a-InGaO (In:Ga = 1:5), Ga atom (bonded to 6 O; 2.82 Å from the defect) at interstitial H (charge +1; as a hydroxyl; nearest metals Ga at 2.3 Å, Ga at 2.4 Å, Ga at 2.5 Å, Ga at 2.8 Å and Ga at 3.4 Å) by r2SCAN meta-GGA (remark: such values missed their lab check; a learned potential made the glass; includes a lasting rearrangement of the glass) => ⁷¹Ga quadrupole coupling constant (C_Q) 14.9 MHz, ηQ 0.04
low-density amorphous InGaZnO4 (5.24 g/cm³), O atom (bonded to 1 In and 2 Zn at 1.86 to 2.11 Å), quenched, defect-free, sample ID 3 by LAK on r2SCAN geometries (remark: such values missed their lab check; a learned potential made the glass) => ¹⁷O quadrupolar coupling constant C_Q 3.14 MHz
a Wulff-shaped particle of cubic P-43m HfO2, bare, from bulk and surface energies alone by PBEsol on r2SCAN+rVV10 geometries (remark: the same calculation in r2SCAN+rVV10 missed its lab check; rests on films that keep their phase only while their symmetry is held; rough under about 2 nm) => equivalent sphere diameter below which it is more stable than the monoclinic (P21/c) phase (at that phase's density) 1.1 nm
aqueous conversion of [Ti(C3H6NO2)(OH)3(H2O)] (distorted octahedral, singlet, ligand bound by 1 amine N and 1 carboxyl O) to [Ti(C3H6NO2)(OH)3] (trigonal bipyramidal, singlet, ligand bound by 1 amine N and 1 carboxyl O), balanced by liquid water; ligand, in any protonation state: L-alaninate by ωB97M-V/SMD//B3LYP-D4 with no outer waters (remark: not checked against measurements) => standard Gibbs free energy change at 25 °C 6.6 kJ mol⁻¹